First-principles data

We ran PBEsol on r2SCAN geometries on an added Au atom in a-Si:H (H content 10 at.%) (average of the lowest-energy sites of the cells) (remark: not checked against measurements; a learned potential made the glass) and found that its trap level E_t − E_v (+1/−1) is 0.37 eV. We ran transition-state theory on rev-vdW-DF2//r2SCAN+rVV10 on the reaction HfCl4 → HfCl3* + Cl* at a full inhibitor layer of N,N-dimethylaniline (bound by PhNMe2 → C8H10N* + ½ H2; 1.9 per nm²) on bare Ru(0001) (1.57 nm² cell, gas at 10 Pa) (remark: not checked against measurements; from a constrained structure, not a true saddle; the inhibitors move aside, over an unknown barrier; the top may be a constrained point on the way into the layer; with estimated vibrations) and found that its Arrhenius activation energy of the reaction from the adsorbed state at 250 °C is 1.59 eV, its decadic logarithm of the rate coefficient in s⁻¹ for reaction out of the adsorbed state at 250 °C is -2.3, its base-10 logarithm of the reverse rate coefficient in s⁻¹ at 250 °C is 5.5 and its log10(forward TOF / s⁻¹) at 250 °C, without the back reaction is -10.8. We ran r2SCAN+rVV10//rev-vdW-DF2 on TaH2(NH3)Cp2 adsorbed on N-terminated ε-TaN(10-11) (remark: the same calculation in rev-vdW-DF2 missed its lab check) and found that its energy of formation from Ta(s), CH4(g), NH3(g) and H2(g) is 7.62 eV. We ran optB88-vdW//rev-vdW-DF2 on the SiH3 overlayer on C54 TiSi2(131) (mixed Si/Ti termination, a < b < c) (A = 1.11 nm²) (remark: not checked against measurements) and found that its average formation energy per adsorbed species at 6.3 per square nanometre, relative to SiH4 and H2 in the gas phase is -0.71 eV and its average formation energy per adsorbed species at 8.1 per square nanometre, relative to SiH4 and H2 in the gas phase is -0.40 eV. When S_W at the (112) CTB in W (#229) is calculated with r2SCAN, the QTAIM charge of S in the site adjacent to the fault plane is -1.09 e, the nearest-neighbor distance of S on the site nearest the fault plane is 2.44 Å, the sulfur Bader net charge away from the fault (bulk-like site) is -0.99 e, the distance between S and its closest neighboring atom, far from the fault is 2.488 Å and the relaxation volume at a bulk-like site far from the fault plane is -1.2 Å3. We ran HSE06 on r2SCAN+rVV10 geometries on a free-standing (010) slab of monoclinic (P21/c) ZrO2 with 6 cation layers (surface loading of 1 HF for every 27 Å² of each face) (remark: not checked against measurements) and found that its specific surface energy (mean of both faces, relative to the crystal and free HF at 0 K) is 0.28 J m-2, its energy with respect to the bulk monoclinic (P21/c) phase and isolated HF at 0 K is 78.8 meV per cation and its average adsorption energy E_ads per HF molecule, referenced to the clean slab (negative if favourable) is -1.696 eV. When an In atom (bonded to 5 O; 3.89 Å from the defect) at an O vacancy (charge +2; the missing O was bonded to 2 In and 1 Ga; nearest metals Ga at 2.1 Å, In at 2.5 Å, In at 2.5 Å, Ga at 2.6 Å and Ga at 3.3 Å) in amorphous form of InGaZnO4 is calculated with r2SCAN (remark: not checked against measurements; a learned potential made the glass; without the cell's charged background, about 0.2 eV higher per unit of positive charge; with the core hole its sign may differ), the initial-state In 1s core-level binding energy shift relative to the In average in the defect-free film is 0.12 eV and the In 1s binding energy shift without final-state effects, relative to the same atom in the absence of the defect is 0.02 eV. When the reaction BH3(g) → BH2* + H* (dissociative adsorption) at the two atoms of one dimer (bare Si and bare Si) on clean Ge(001)-(2×1) with its surface layer replaced by Si (surface supercell of 2.56 nm²) is calculated with HSE06-D3(BJ)//r2SCAN+rVV10 (remark: r2SCAN+rVV10 missed its lab check on barriers; a higher saddle may lie on the way; the saddle covers only a later part of the step), the forward barrier from the beginning of the reaction path is 0.08 eV, the TS energy vs. separated reactants is -2.08 eV and the reverse barrier height E_b,rev is 0.01 eV.